Ga3AlO6 (R3) (+2% biaxial strain in the (0001) plane) was studied in DFT (PBE), where its mean electron effective mass equals 0.24 electron masses.